Compound; Symmetry; Method; Lattice parameter a [angstrom]; Unit-cell parameter b [angstrom]; Cell parameter along the c axis [angstrom]
Pb8Se3Te5; Pmm2, #25; HSE06; 4.518; 9.036; 12.94